Ca2GaAl (Cmcm), Zn substituting for Al, 1 in 8 / PET-OMat-S (machine-learned potential) / substitution energy E_sub: 0.08 eV
Ag2RhSr4(110) (C2/m), 13.2 Å film / DFT-PBEsol / density of states N(E) averaged over approximately E_F ± 0.2 eV: 0.677 states/eV per atom
Al4Co3Mn(110) (P4/mmm), 6.0 Å film / WC (remark: doubtful: it includes the strain energy of another functional's geometry) / specific surface energy: 2.44 J/m^2
SiS2, thin (010)-oriented layer, about 12 Å thick, with O for the outermost S / DFT-PBEsol / computed minimum direct energy gap: 3.066 eV
Ir3Ta(0001) (R-3m), 4.5 Å film / DFT-r2SCAN / density of states N(E) averaged over approximately E_F ± 0.2 eV: 1.190 states/eV per atom
AlGaIn2O6 (R-3) / DFT (LDA) (remark: doubtful: it includes the strain energy of another functional's geometry) / enthalpy of formation: -2.29 eV/atom
Bi2Y3S(11-20) (P-3m1), 8.4 Å film / DFT-HSE06 / density of states N(E) averaged over approximately E_F ± 0.2 eV: 0.302 states/eV per atom
CrCa2N3 (P-1) / DFT-HSE06 / computed minimum direct energy gap: 2.171 eV
Sn2S3Se (P3m1), neutral Se vacancy, 24-atom cell, from the pure elements / r²SCAN+D3(BJ) / ΔE_f: 1.69 eV
Li4Al2GaBSe8 (C2) / PET-OMat-S (machine-learned potential) / compression modulus: 39 GPa
InCuSrSe3 (P2_1/m) / DFT-HSE06 / V/N: 24.6 Å³/atom
K2N2Cl(010) (C2/m), 12.6 Å film / DFT-PBEsol / specific surface energy: 0.23 J/m^2